First-principles data

| Compound | Symmetry | Case | Theory | Remark | Result |
|---|---|---|---|---|---|
| GaN (gallium nitride) | - | Al on the Ga site next to a N interstitial, charge 0, spin 1/2, about C1 symmetry, nucleus: Ga with 4 N at 1.91 to 1.95 Å, 5.38 Å from the atom with the most spin | DD-PBE0 on HSE06 geometries | - | ⁶⁹Ga quadrupolar coupling constant CQ 6.35 MHz; Voronoi spin population of the atom 0.002 electrons |
| beta-Ga2O3 | - | C interstitial, charge +3, spin 1/2, about Cs symmetry, nucleus: Ga with 4 O at 1.79 to 1.96 Å, 2.68 Å from the atom with the most spin | PBEsol on HSE06 geometries | this charge is never the stable one | ⁶⁹Ga quadrupolar coupling constant CQ 43.4 MHz; Voronoi spin population of the atom 0.021 electrons |
| InGaZnO4 | P2/m | vacancy of Ga, Ga and Zn ordered in rows, charge 0, spin 1/2, about C1 symmetry, nucleus: Ga with 4 O at 1.78 to 1.89 Å, 4.01 Å from the atom with the most spin | HSE06 | the state is in doubt | ⁶⁹Ga quadrupolar coupling constant CQ -24.1 MHz; electric field gradient asymmetry parameter 0.05; Voronoi spin population of the atom 0.000 electrons |